Crystal  Space group  Functional  Result  experimental value
Ca3NaSi2N5  #15  r2SCAN meta-GGA  density 3.18 g/cm³; energy above competing phases -24 meV/atom; cohesive energy 4.96 eV/atom  -
Ni5Si  #65  r2SCAN meta-GGA  density 8.48 g/cm³; energy above competing phases 28 meV/atom; states at Fermi level 0.81 per eV per atom  -
AlDy3S6  #36  r2SCAN meta-GGA  density 5.17 g/cm³; energy above competing phases -10 meV/atom  -
Sm2O3  C2/m  r2SCAN meta-GGA  density 7.74 g/cm³; energy above competing phases 14 meV/atom  density = 7.43 g/cm³ (monoclinic)
Co5Ti3  #65  r2SCAN meta-GGA  density 7.23 g/cm³; energy above competing phases 28 meV/atom; cohesive energy 4.99 eV/atom; states at Fermi level 0.45 per eV per atom  -
MnLaSbO  #129  r2SCAN meta-GGA  density 6.35 g/cm³; energy above competing phases -104 meV/atom; cohesive energy 5.16 eV/atom  -
AlCa3Sb3  #62  r²SCAN+rVV10  density 4.15 g/cm³; energy above competing phases -12 meV/atom; cohesive energy 3.70 eV/atom  density = 4.14 g/cm³ (orthorhombic, calculated from X-ray cell)
TaNaSiO5  #15  r²SCAN+rVV10  density 5.40 g/cm³; energy above competing phases -16 meV/atom; cohesive energy 6.54 eV/atom  -
In4CaNa  #187  r2SCAN meta-GGA  density 5.41 g/cm³; energy above competing phases -2 meV/atom; cohesive energy 2.55 eV/atom; states at Fermi level 0.38 per eV per atom  -
AlCd2AgSe4  #121  r2SCAN meta-GGA  density 5.25 g/cm³; energy above competing phases -1 meV/atom; cohesive energy 3.09 eV/atom  -
VCaO2  #166  r²SCAN+U  density 4.40 g/cm³; energy above competing phases 26 meV/atom  -
MnMg6O8  #225  r²SCAN+U  density 3.73 g/cm³; energy above competing phases -13 meV/atom  -
Rh3Th7  #186  r2SCAN meta-GGA  density 11.76 g/cm³; energy above competing phases -1 meV/atom; cohesive energy 6.40 eV/atom; states at Fermi level 1.04 per eV per atom  density = 11.5 g/cm³ (D10_2, pycnometry)
L12 FePd3  Pm-3m  r2SCAN meta-GGA  density 10.81 g/cm³; energy above competing phases 2 meV/atom; cohesive energy 4.39 eV/atom; states at Fermi level 0.46 per eV per atom  -
HgLi2GeO4  #121  r2SCAN meta-GGA  density 6.20 g/cm³; energy above competing phases 20 meV/atom; cohesive energy 4.04 eV/atom  -
Ga2GeTe  #122  r2SCAN meta-GGA  density 5.32 g/cm³; energy above competing phases -19 meV/atom; cohesive energy 3.20 eV/atom  -
Sc6Ir2O  Fm-3m  r2SCAN meta-GGA  density 7.02 g/cm³; energy above competing phases 221 meV/atom; cohesive energy 5.69 eV/atom; states at Fermi level 0.64 per eV per atom  -
orthorhombic trinickel bis(arsenate)  -  r²SCAN+U  density 5.52 g/cm³; energy above competing phases -25 meV/atom  Ni3(AsO4)2 (monoclinic, P21/c): density = 5.37 g/cm³
ZnInGaTe4  I-4  r2SCAN meta-GGA  density 5.56 g/cm³; energy above competing phases 3 meV/atom; cohesive energy 2.74 eV/atom  -
Pd(HF2)F4  C2/c  r2SCAN meta-GGA  density 3.85 g/cm³; energy above competing phases 11 meV/atom; cohesive energy 2.72 eV/atom  -
V6GeC3  #11  r2SCAN meta-GGA  density 6.24 g/cm³; energy above competing phases 77 meV/atom; cohesive energy 5.98 eV/atom; states at Fermi level 0.55 per eV per atom  -
Al2Zn3Te6  #146  r2SCAN meta-GGA  density 5.04 g/cm³; energy above competing phases 18 meV/atom; cohesive energy 2.85 eV/atom  -
Tl7Sr  #225  r2SCAN meta-GGA  density 10.44 g/cm³; energy above competing phases 29 meV/atom; cohesive energy 2.19 eV/atom; states at Fermi level 0.57 per eV per atom  -
BaNaTeF  #129  r²SCAN+rVV10  density 4.71 g/cm³; energy above competing phases 14 meV/atom; cohesive energy 4.22 eV/atom  -